Crystal & Space group & System & Functional & Remark & Result \\
\hline
otherwise H-terminated Ge(001)-2×1 & - & band of the antisymmetric B-H stretch of BH2 bonded to two Ge (one mode per cell) at the reacting site after the step B2H6(g) → BH3* + BH3(g) (at the two atoms of one dimer (bare Ge and bare Ge)), 2.6 nm² surface cell & r2SCAN+rVV10 & the product may have lower forms & harmonic wavenumber 2623 cm-1; anharmonic wavenumber (Morse estimate) 2520 cm-1; harmonic wavenumber with D in place of H 1965 cm-1 \\
Si(100)-(2×1), with one OH and one H on each dimer, and every OH on the same side of the row & - & band of the bend of OH bonded to Si (mixed with the Si-O stretch of OH bonded to Si; 2 modes per cell) at the reacting site before the step O-H* + Hf(NEtMe)4 → O-Hf(NEtMe)3* + HNEtMe, 1.2 nm² cell & r2SCAN+rVV10 & - & harmonic wavenumber (intensity-weighted mean) 900 cm-1; harmonic wavenumber with D in place of H 660 cm-1 \\
Ru(0001) with no preadsorbed species & - & band of the symmetric W-C stretch of C bonded to O and W (one mode per cell) at the reacting site after the step W(CO)6 → W(CO)5* + CO*, 1.0 nm² surface cell & rev-vdW-DF2 & such values missed their lab check in r2SCAN+rVV10; the product may have lower forms & harmonic wavenumber 427 cm-1 \\
CuAu-I ordered InGaAs$_{2}$ & - & defect pair of a H interstitial and C at the As position ($\mathrm{H_{i}}$–$\mathrm{C_{As}}$), In and Ga in alternate (001) planes (the real alloy is mostly random), charge 0, Cs symmetry, local vibrational mode: the 3rd highest of 6, a bend or wag of H across its bond to C & HSE06 at r2SCAN's lattice & the structure may be metastable in r2SCAN & harmonic wavenumber (64-site cell, one k-point) 777 cm-1 \\
α-cristobalite SiO2(101) with 4.9 single silanols per nm² & - & band of the Hf-O stretch of O bonded to Hf and La (mixed with the motion of the slab's own bonds; one mode per cell) at the reacting site after the step La-O-H* + Hf(NMe2)4 → La-O-Hf(NMe2)3* + HNMe2 (earlier: LaCp3 binds at O-H and loses Cp as CpH, then H2O replaces the grafted group's Cp with OH, releasing CpH (twice)), 1.6 nm² cell & r2SCAN+rVV10 & such values missed their lab check in r2SCAN+rVV10; other bonds also changed, which the equation doesn't show; the product may have lower forms; less sure, as it couples to atoms that were held & harmonic wavenumber 731 cm-1; harmonic wavenumber with D in place of H 730 cm-1 \\
amorphous InGaZnO4 with 6.9 OH per nm² & - & band of the rock of CH3 bonded to Si (the lower in wavenumber of 2 such; one mode per cell) at the reacting site after the step O-H* + O-SiMe2(NMe2)* → (O)2SiMe2* + HNMe2 (earlier: SiMe2(NMe2)2 binds at O-H and loses NMe2 as HNMe2), 1.2 nm² cell & GGA-PBEsol & such values missed their lab check in r2SCAN+rVV10; one small patch, and a learned potential made the glass; the product may have lower forms & harmonic wavenumber 715 cm-1 \\
wurtzite AlN & P63mc & Li on Al's site next to Si on Al's site, charge 0, C1 symmetry, local vibrational mode: the highest of 2, mainly a stretch of N-Si & RPBE at r2SCAN's lattice & may lie within the host's longitudinal optical band & harmonic wavenumber 909 cm-1 \\
bixbyite indium(III) oxide & Ia$\bar{3}$, cubic & defect pair of N at the O position and Al at the In position ($\mathrm{N_{O}}$–$\mathrm{Al_{In}}$), charge +2, C1 symmetry, local vibrational mode: the 2nd highest of 3 found about its light atoms, shared by the defect's Al and N & r²SCAN & its lab check passed, but had no case like this & harmonic wavenumber 682 cm-1; harmonic wavenumber (¹⁵N in place of ¹⁴N at the defect's N) 670 cm-1 \\
aminated m-HfO$_{2}$(001) (bridging NH$_{2}$: 3.8 nm⁻², bridging OH: 3.8 nm⁻²) & - & band of the bend of OH bonded to two Hf (the higher in wavenumber of 2 such; 3 modes per cell) at the reacting site before the step N-H* + HfCl4 → N-HfCl3* + HCl, 1.1 nm² surface cell & GGA-PBEsol & such values missed their lab check in r2SCAN+rVV10 & harmonic wavenumber (intensity-weighted mean) 1206 cm-1 \\
bare (10$\bar{1}$0) facet of GaN & - & band of the antisymmetric Ga-N stretch of N bonded to three Ga and Mo (the highest in wavenumber of 3 such; one mode per cell) at the reacting site after the step MoO2Cl2 → MoO2Cl* + Cl*, 1.0 nm² surface cell & GGA-PBEsol & the product may have lower forms & harmonic wavenumber 583 cm-1 \\
β-Si3N4(0001) with 6.0 OH and 6.0 NH per nm² & - & band of the antisymmetric deformation of CH3 bonded to N (mixed with the umbrella of CH3 bonded to N; 12 modes per cell) at the reacting site after the step O-H* + Hf(NMe2)4 → O-Hf(NMe2)3* + HNMe2, 1.5 nm² cell & GGA-PBEsol & such values missed their lab check in r2SCAN+rVV10; the product may have lower forms & harmonic wavenumber (intensity-weighted mean) 1413 cm-1 \\
zinc-blende InP & F-43m & O on P's site next to P on In's site, charge +1, C3v symmetry, local vibrational mode: the highest of 7 found about its light atoms, 2-fold degenerate & RPBE at r2SCAN's lattice & further local modes may be missing & harmonic wavenumber (64-site cell, one k-point) 414 cm-1 \\
bare Mo(110) & - & band of the rock of CH3 bonded to three Mo (mixed with the symmetric Mo-C stretch of CH3 bonded to three Mo; the lower in wavenumber of 2 such; one mode per cell) at the reacting site after the step GaMe3 → GaMe2* + Me*, 1.1 nm² cell & GGA-PBEsol & such values missed their lab check in r2SCAN+rVV10; the product may have lower forms & harmonic wavenumber 367 cm-1 \\
hydroxylated hexagonal La$_{2}$O$_{3}$(0001) at a coverage of 10.0 OH per nm² & - & band of the Mo-O stretch of OH bonded to two La and Mo (one mode per cell) at the reacting site after the step O-H* + MoO2Cl2 → O-MoO2Cl* + HCl, 1.2 nm² surface cell & r2SCAN+rVV10 & such values missed their lab check in r2SCAN+rVV10; one of several forms of this termination; the product may have lower forms & harmonic wavenumber 502 cm-1; harmonic wavenumber with D in place of H 495 cm-1 \\
Ir(111) with no preadsorbed species & - & band of the bend of SiH bonded to three Ir (the lower in wavenumber of 2 such; one mode per cell) at the reacting site after the step SiH3* → SiH2* + H* (earlier: SiH4 dissociates at its bond to H), 1.0 nm² surface cell & rev-vdW-DF2 & such values missed their lab check in r2SCAN+rVV10; one H had left the Si atom beforehand, which the equation doesn't show; the product may have lower forms & harmonic wavenumber 515 cm-1 \\
ZB gallium(III) arsenide & - & defect pair of Zn at the Ga position and Si at the Ga position ($\mathrm{Zn_{Ga}}$–$\mathrm{Si_{Ga}}$), charge 0, Cs symmetry, local vibrational mode: the 2nd highest of 3 & RPBE at r2SCAN's lattice & - & harmonic wavenumber (64-site cell, one k-point) 375 cm-1 \\
bixbyite Y$_{2}$O$_{3}$(111) hydroxylated to 3.1 bridging OH groups per nm² & - & band of the bend of OH bonded to three Y (the higher in wavenumber of 2 such; one mode per cell) at the reacting site after the step O-H* + MoO2Cl2 → O-MoO2Cl* + HCl, 1.9 nm² surface cell & rev-vdW-DF2 & such values missed their lab check in r2SCAN+rVV10; the product may have lower forms & harmonic wavenumber 607 cm-1 \\
H-saturated Si$_{0.5}$Ge$_{0.5}$(100)-(2×1) with one H per dimerized surface atom & - & band of the symmetric C-H stretch of CH2 bonded to C and N (one mode per cell) at the reacting site after the step Si-H* + Hf(NEtMe)4 → Si-Hf(NEtMe)3* + HNEtMe, 1.2 nm² surface cell & rev-vdW-DF2 & one random arrangement of the alloy; the product may have lower forms & harmonic wavenumber 2832 cm-1 \\
ZrSiO$_{4}$ (zirconium orthosilicate) & I4$_{1}$/amd, tetragonal & defect pair of P at the Si position and N at the O position ($\mathrm{P_{Si}}$–$\mathrm{N_{O}}$), charge 0, Cs symmetry, local vibrational mode: the highest of 2, mainly a stretch of P-N & RPBE at r2SCAN's lattice & its lab check passed, but had no case like this & harmonic wavenumber 1167 cm-1 \\
O/W(110) (2×1), 0.5 ML in threefold hollow sites & - & band of the umbrella of CH3 bonded to N (mixed with the antisymmetric deformation of CH3 bonded to N; 2 modes per cell) at the reacting site after the step SiMe3(NMe2) → SiMe3* + NMe2*, 1.1 nm² surface cell & GGA-PBEsol & such values missed their lab check in r2SCAN+rVV10; the product may have lower forms & harmonic wavenumber (intensity-weighted mean) 1325 cm-1 \\
HfZrO$_{4}$ (HZO) & Pc, monoclinic & defect pair of a native O interstitial and W at the Hf position ($\mathrm{O_{i}}$–$\mathrm{W_{Hf}}$), polar orthorhombic phase, Hf and Zr in alternate (001) planes, charge 0, at a 3-fold site of O, C1 symmetry, local vibrational mode: the 2nd highest of 2, mostly of atoms other than the defect's O & RPBE at r2SCAN's lattice & its lab check passed, but had no case like this; may lie within the host's longitudinal optical band & harmonic wavenumber 804 cm-1 \\
zinc-blende ZnS(110), with one H2S for each top Zn, a third of them split into SH and H & - & band of the rock of SH2 bonded to Zn (mixed with the wag of SH2 bonded to Zn; 3 modes per cell) at the reacting site before the step S-H* + MoO2Cl2 → S-MoO2Cl* + HCl, 1.2 nm² cell & r2SCAN+rVV10 & - & harmonic wavenumber (intensity-weighted mean) 601 cm-1; harmonic wavenumber with D in place of H 431 cm-1 \\
α-quartz GeO2 & P3121 & vacancy of O next to interstitial H, charge -1, C2 symmetry, local vibrational mode: the highest of 4, mainly a stretch of O-H & HSE06 at r2SCAN's lattice & the structure may be metastable in r2SCAN & harmonic wavenumber 3762 cm-1 \\
hydroxyl-covered (0001) face of alpha-Al$_{2}$O$_{3}$ with 15.3 bridged OH groups/nm² & - & band of the O-H stretch of weakly hydrogen-bonded OH bonded to two Al (one mode per cell) at the reacting site after the step O-MoCl4* + H2O → O-MoCl3(OH)* + HCl (earlier: MoCl5 binds at O-H and loses Cl as HCl), 1.4 nm² surface cell & GGA-PBEsol & such values missed their lab check in r2SCAN+rVV10; the product may have lower forms & harmonic wavenumber 3669 cm-1 \\